DFT results

compound  case  functional  remark  standard deviation over samples of the lowest formation energy plus long-range migration barrier, charge +1 [eV]
hydrogen interstitial (H_i) in amorphous In-Sn oxide with In:Sn = 9:1  Fermi level at the conduction band edge, relative to ½H$_2$  DFT (r2SCAN)  a learned potential made the glass; the activation energy is too high, to judge by measurements on In-Ga-Zn oxides  0.13
interstitial H in a-InGaZnO$_4$ at a reduced density of 4.75 g/cm³  Fermi level at the conduction band edge, relative to ½H$_2$  HISS  a learned potential made the glass; the activation energy is too high, to judge by measurements  0.16